Calculated properties

Within ωB97M-V//r²SCAN+rVV10, the reaction Cu* + Cl* + 2 N2H4(g) → Cu vacancy + CuCl(N2H4)2(g) at a top Cu atom (originally bonded to 3 Cl) on (110)-oriented CuCl surface (1.60 nm² supercell) (remark: not checked against measurements; the whole slab distorted, so it may not be the real surface) is found to have an overall reaction energy per atom removed of 0.41 eV.
Within ωB97M-V//r²SCAN+rVV10, the reaction In* + 3 F* + 2 Hdmae(g) → In vacancy + InF(dmae)2(g) + 2 HF(g) (dmae = 2-dimethylaminoethoxide) at a top In atom (originally bonded to 3 O and 3 F) on fluorinated In2O3(111) surface of the bixbyite phase at a F coverage of 3.4 nm⁻² (1.78 nm² supercell) (remark: r2SCAN+rVV10 missed its lab check on which materials etch) is found to have an overall reaction energy per atom removed of 5.33 eV.
The reaction Hf* + 4 F* + 3 SiH4(g) → Hf vacancy + HfH3F(g) + 3 SiH3F(g) at a top Hf atom (originally bonded to 6 F; already out on the surface, 6.3 Å from its lattice site) on fluorinated m-HfO2(-111) with 18.3 F/nm² (rebuilt surface, 1.31 nm² simulation cell) was studied in RPBE//r²SCAN+rVV10 (remark: r2SCAN+rVV10 missed its lab check on which materials etch; the surface has many rebuilt forms, and lower ones may exist; the surface is metastable, as it has a lower form), where its overall reaction energy per atom removed equals 4.47 eV.
The etch reaction ScF3(s) + PEt3(g) → ScF3(PEt3)(g) of ScF3(s) [Pm-3m] was studied in rev-vdW-DF2//r²SCAN+rVV10 (remark: only r2SCAN+rVV10 has a lab check's verdict), where its overall reaction energy per atom removed equals 1.89 eV.
The reaction Zr* + 4 F* + 3 C2H6(g) → Zr vacancy + ZrF(C2H5)3(g) + 3 HF(g) at a top Zr atom (originally bonded to 6 F) on (-111) crystal plane of beta-phase ZrF4, as a surface (1.80 nm² supercell) was studied in HSE06-D3(BJ)//r²SCAN+rVV10 (remark: r2SCAN+rVV10 missed its lab check on which materials etch), where its overall reaction energy per atom removed equals 9.70 eV.
Within RPBE//r²SCAN+rVV10, the reaction Al* + 3 F* + CH3COOH(g) → AlF2(CH3COO)(g) + HF(g) at the added Al atom (originally bonded to 5 F) on α-AlF3(01-12) with one added AlF3 unit (1.92 nm² cell) (remark: r2SCAN+rVV10 missed its lab check on which materials etch) is found to have an overall reaction energy per atom removed of 1.51 eV.
Within rev-vdW-DF2//r²SCAN+rVV10, the reaction Zr* + 4 F* + 2 C2H6(g) → Zr vacancy + ZrF2(C2H5)2(g) + 2 HF(g) at a top Zr atom (originally bonded to 6 F) on amorphous ZrF4 (1.39 nm² cell) (remark: r2SCAN+rVV10 missed its lab check on which materials etch; one site of one small amorphous model) is found to have an overall reaction energy per atom removed of 7.29 eV.
The reaction Mn* + 2 Cl* + NMe3(g) → Mn vacancy + MnCl2(NMe3)(g) at a top Mn atom (originally bonded to 5 Cl) on (10-14)-oriented MnCl2 surface (1.58 nm² supercell) was studied in RPBE//r²SCAN+rVV10 (remark: not checked against measurements), where its overall reaction energy per atom removed equals 0.36 eV.
The etch reaction NiF2(s) + H2(g) → NiHF(g) + HF(g) of NiF2(s) [P42/mnm] was studied in HSE06-D3(BJ)//r²SCAN+rVV10 (remark: only r2SCAN+rVV10 has a lab check's verdict; a structure isn't fully relaxed), where its overall reaction energy per atom removed equals 4.05 eV.
The reaction Ga* + 3 F* + 2 HI(g) → GaFI2(g) + 2 HF(g) at the added Ga atom (originally bonded to 6 F) on GaF3(01-12) with one added GaF3 unit (2.01 nm² cell) was studied in ωB97M-V//r²SCAN+rVV10 (remark: r2SCAN+rVV10 missed its lab check on which materials etch), where its overall reaction energy per atom removed equals 1.60 eV.
Within RPBE//r²SCAN+rVV10, the etch reaction MgCl2(s) + CH3SH(g) → MgCl(SCH3)(g) + HCl(g) of MgCl2(s) [R-3m] (remark: only r2SCAN+rVV10 has a lab check's verdict) is found to have an overall reaction energy per atom removed of 2.36 eV.
Within r²SCAN+rVV10, the etch reaction SrF2(s) + HBr(g) → SrFBr(g) + HF(g) of SrF2(s) [Fm-3m] is found to have an overall reaction energy per atom removed of 4.17 eV.
Within HSE06-D3(BJ)//r²SCAN+rVV10, the reaction Y* + 3 F* + 2 Ga(NMe2)3(g) → Y vacancy + YF(NMe2)2(g) + 2 GaF(NMe2)2(g) at a top Y atom (originally bonded to 3 O and 3 F) on fluorinated Y2O3(111) surface of the bixbyite phase at a F coverage of 3.1 nm⁻² (1.94 nm² supercell) (remark: r2SCAN+rVV10 missed its lab check on which materials etch) is found to have an overall reaction energy per atom removed of 9.90 eV.
Within HSE06-D3(BJ)//r²SCAN+rVV10, the reaction Ti* + 4 F* + HI(g) → Ti vacancy + TiF3I(g) + HF(g) at a top Ti atom (originally bonded to 4 O and 2 F) on fluorinated anatase TiO2(101) carrying 10.3 F/nm² (1.16 nm² supercell) (remark: r2SCAN+rVV10 missed its lab check on which materials etch) is found to have an overall reaction energy per atom removed of 3.89 eV.
Within rev-vdW-DF2//r²SCAN+rVV10, the reaction La* + 3 Cl* + 3 CH3SH(g) → La vacancy + La(SCH3)3(g) + 3 HCl(g) at a top La atom (originally bonded to 8 Cl) on LaCl3(10-10) (1.96 nm² cell) (remark: r2SCAN+rVV10 missed its lab check on which materials etch) is found to have an overall reaction energy per atom removed of 6.98 eV.
Within r²SCAN+rVV10, the reaction Co* + 2 F* + Hacac(g) → Co vacancy + CoF(acac)(g) + HF(g) at a top Co atom (originally bonded to 5 F) on (110)-oriented CoF2 surface (1.25 nm² supercell) (remark: this method missed its lab check on which materials etch) is found to have an overall reaction energy per atom removed of 3.61 eV.
Within r²SCAN+rVV10, the etch reaction CuO(s) + 2 H(Me2amd)(g) → Cu(Me2amd)2(g) + H2O(g) (Me2amd = N,N'-dimethylacetamidinate) of CuO(s) [P21/c] (remark: r2SCAN+rVV10 distorts this crystal's cell) is found to have an overall reaction energy per atom removed of 1.25 eV.
The reaction Hf* + 4 Cl* + 2 iPrOH(g) → Hf vacancy + HfCl2(OiPr)2(g) + 2 HCl(g) at a top Hf atom (originally bonded to 4 O and 3 Cl) on chlorinated monoclinic HfO2(-111), with 9.2 Cl per nm² (1.31 nm² cell) was studied in rev-vdW-DF2//r²SCAN+rVV10 (remark: r2SCAN+rVV10 missed its lab check on which materials etch; includes the strain of a crowded layer; may include a rearrangement of the surface), where its overall reaction energy per atom removed equals 0.89 eV.
The reaction Sn* + 4 F* + C2H6(g) → Sn vacancy + SnF3(C2H5)(g) + HF(g) at a top Sn atom (originally bonded to 5 O and 1 F) on fluorinated rutile SnO2(110), with 9.3 F per nm² (1.29 nm² cell) was studied in r²SCAN+rVV10 (remark: this method missed its lab check on which materials etch; sensitive to the slab's thickness), where its overall reaction energy per atom removed equals 6.26 eV.
The reaction Co* + 2 Cl* + 2 CO(g) → CoCl2(CO)2(g) at the added Co atom (originally bonded to 4 Cl) on CoCl2(10-14) with one added CoCl2 unit (1.49 nm² supercell) was studied in rev-vdW-DF2//r²SCAN+rVV10 (remark: not checked against measurements; another spin state is close in energy), where its overall reaction energy per atom removed equals -1.07 eV.
The reaction Cr* + 3 F* + 3 Hhfac(g) → Cr vacancy + Cr(hfac)3(g) + 3 HF(g) at a top Cr atom (originally bonded to 5 F) on CrF3(01-12) at its fivefold site (1.27 nm² cell) was studied in r²SCAN+rVV10 (remark: this method missed its lab check on which materials etch; includes a rearrangement of the surface), where its overall reaction energy per atom removed equals 3.40 eV.
The reaction La* + 3 F* + 2 Htfac(g) → La vacancy + LaF(tfac)2(g) + 2 HF(g) (tfac = trifluoroacetylacetonate) at a top La atom (originally bonded to 9 F) on (0001)-oriented LaF3 surface (1.33 nm² supercell) was studied in ωB97M-V//r²SCAN+rVV10 (remark: r2SCAN+rVV10 missed its lab check on which materials etch), where its overall reaction energy per atom removed equals 5.55 eV.
Within RPBE//r²SCAN+rVV10, the reaction Fe* + 2 Cl* + 2 NH3(g) → Fe vacancy + FeCl2(NH3)2(g) at a top Fe atom (originally bonded to 5 Cl) on (10-14)-oriented FeCl2 surface (1.50 nm² supercell) (remark: not checked against measurements; includes a rearrangement of the surface; its electronic state is in doubt; the vacancy's form may be peculiar to r2SCAN+rVV10) is found to have an overall reaction energy per atom removed of -1.26 eV.
Within HSE06-D3(BJ)//r²SCAN+rVV10, the reaction Hf* + 4 F* + TMEDA(g) → Hf vacancy + HfF4(TMEDA)(g) (TMEDA = tetramethylethylenediamine) at a top Hf atom (originally bonded to 6 F) on HfOF2 (amorphous) (1.39 nm² supercell) (remark: not checked against measurements; one site of one small amorphous model) is found to have an overall reaction energy per atom removed of 0.62 eV.
The reaction Pd* + 2 Cl* + 2 C2H6(g) → Pd vacancy + Pd(C2H5)2(g) + 2 HCl(g) at a top Pd atom (originally bonded to 4 Cl) on α-PdCl2(110) surface (1.55 nm² supercell) was studied in RPBE//r²SCAN+rVV10 (remark: r2SCAN+rVV10 missed its lab check on which materials etch), where its overall reaction energy per atom removed equals 3.85 eV.
The reaction In* + 3 F* + 3 CH3SH(g) → In vacancy + In(SCH3)3(g) + 3 HF(g) at a top In atom (originally bonded to 6 F) on (01-12)-oriented InF3 surface (1.17 nm² supercell) was studied in ωB97M-V//r²SCAN+rVV10 (remark: r2SCAN+rVV10 missed its lab check on which materials etch), where its overall reaction energy per atom removed equals 3.87 eV.
Within rev-vdW-DF2//r²SCAN+rVV10, the reaction Sn* + 4 F* + SiBr4(g) → Sn vacancy + SnF3Br(g) + SiFBr3(g) at a top Sn atom (originally bonded to 6 F) on (001)-oriented SnF4 surface (1.65 nm² supercell) (remark: r2SCAN+rVV10 missed its lab check on which materials etch) is found to have an overall reaction energy per atom removed of 2.18 eV.
Within RPBE//r²SCAN+rVV10, the reaction Y* + 3 F* + 3 HCl(g) → YCl3(g) + 3 HF(g) at the added Y atom (originally bonded to 6 F) on YF3(010) with one added YF3 unit (1.66 nm² supercell) (remark: r2SCAN+rVV10 missed its lab check on which materials etch) is found to have an overall reaction energy per atom removed of 2.19 eV.
The reaction Cu* + 2 Cl* + dmpe(g) → Cu vacancy + CuCl2(dmpe)(g) (dmpe = 1,2-bis(dimethylphosphino)ethane) at a top Cu atom (originally bonded to 4 Cl) on (001)-oriented CuCl2 surface (1.67 nm² supercell) was studied in RPBE//r²SCAN+rVV10 (remark: not checked against measurements; a lower magnetic state may exist; its electronic state is in doubt), where its overall reaction energy per atom removed equals -0.22 eV.
The reaction La* + 3 HCl(g) + 2 CO(g) → La vacancy holding 3 H + LaCl3(CO)2(g) at a top La atom (originally bonded to 6 O) on hexagonal La2O3(0001) with no adsorbed species (1.20 nm² supercell) was studied in RPBE//r²SCAN+rVV10 (remark: not checked against measurements; the last uptake includes an O atom's return to its site), where its overall reaction energy per atom removed equals -2.27 eV.
Within HSE06-D3(BJ)//r²SCAN+rVV10, the etch reaction CdF2(s) + 2 H2(g) → CdH2(g) + 2 HF(g) of CdF2(s) [Fm-3m] (remark: only r2SCAN+rVV10 has a lab check's verdict) is found to have an overall reaction energy per atom removed of 3.09 eV.
Within rev-vdW-DF2//r²SCAN+rVV10, the reaction Ag* + Cl* + HCOOH(g) → Ag vacancy + Ag(HCOO)(g) + HCl(g) at a top Ag atom (originally bonded to 4 Cl) on (100)-oriented AgCl surface (1.81 nm² supercell) (remark: r2SCAN+rVV10 missed its lab check on which materials etch; the whole slab distorted, so it may not be the real surface) is found to have an overall reaction energy per atom removed of 2.95 eV.